formula & symmetry & measured & functional & elastic tensor component C33 [GPa] & elastic tensor component C44 [GPa] & elastic tensor component C66 [GPa] \\
\hline
FeAl2O4 spinel & - & C44 = 133.5 GPa (hercynite, spinel, single crystal, 298 K) & PBEsol & 262 & 105 & 105 \\
InNbO4 & P2/c & - & revPBE+D3 & 266 & 64.5 & 51.6 \\